DFT results

Experimentally, TlBiS2 (R-3m) at ambient pressure has a band gap of 0.4 eV.
Task: estimate the WC result for thallium bismuth disulfide (TlBiS2) in R-3m, #166 (at 1 GPa).
Answer: calculated lowest direct bandgap 0.301 eV

Task: estimate the TPSS result for ordered Na2Se0.25S0.75 in Pm-3m, #221.
Answer: harmonic average of the effective mass of holes over crystal directions 0.968 m0 and mixing enthalpy with respect to Fm-3m Na2Se and Fm-3m Na2S 4.284 meV/atom

Q: What does PBEsol give for LiTaNb2O8 in Cm?
A: The static εr is 29.0.

Task: estimate the rigid-ion Morse (force field) result for strontium monoxide (SrO) in P6_3/mmc, #194 (on the lattice of BaO).
Answer: lowest zone-centre optic mode frequency (negative when imaginary) 88.96 1/cm

Q: What does r²SCAN give for Be2Sn2P3As in C2 (+2.4% biaxial strain in the (001) plane) (remark: without LO-TO splitting)?
A: The maximum zone-center phonon frequency (no LO-TO splitting) is 521 1/cm.

Q: What does r²SCAN give for GaTi3 in I4/mmm, #139?
A: The phonon contribution to the basal-plane electrical resistivity at room temperature is 30.11 μΩ·cm, the phonon-limited resistivity along the c axis at room temperature is 92.82 μΩ·cm, the electron-phonon interaction constant lambda is 0.472 and the average distance an electron travels between collisions at room temperature is 3.650 nm.

Q: What does rev-vdW-DF2 give for ZnGeSe2 in R3m, #160?
A: The elastic stiffness coefficient c13 is 27.10 GPa, the elastic stiffness coefficient c33 is 78.33 GPa, the elastic stiffness coefficient c44 is 18.22 GPa and the Voigt-Reuss-Hill Poisson ratio ν_VRH is 0.304.

Q: What does LDA give for Cu5YTe in P4/mmm, #123?
A: The enthalpy of formation is 0.15 eV/atom.

Task: estimate the GFN1-xTB (tight binding) result for cobalt disilicide (CoSi2) in I4/mcm, #140 (at 4.5 GPa) (remark: without LO-TO splitting).
Answer: maximum zone-center phonon frequency (no LO-TO splitting) 397 1/cm

Task: estimate the PBEsol result for CdCaRb2F6 in Fm-3m, #225.
Answer: static εr 17.4

Task: estimate the PBEsol result for ordered Hg0.5Mg0.5S0.75Se0.25 in Pmm2, #25.
Answer: isotropic aggregate VS 1.739 km/s and Debye temperature from elastic constants 200.4 K

Q: What does PBEsol give for NbLuS4 in I4_1/a, #88?
A: The highest zone-center phonon frequency of the computed cell is 410.9 1/cm.

Q: What does PET-OMat-S (machine-learned potential) give for ordered AlP0.8Sb0.2 in R3m, #160?
A: The V/N is 22.5 Å^3/atom.

Q: What does r2SCAN+D3(BJ)-ATM give for Sn2CaO5 in C2/c, #15?
A: The enthalpy of formation is -2.17 eV/atom.

Task: estimate the HSE12s result for Al2In2N3As in Pm, #6.
Answer: V/N 15.1 Å^3/atom

Task: estimate the PBEsol result for ScInSe3 in P21/m.
Answer: lowest zone-centre optic mode frequency (negative when imaginary) 25.04 1/cm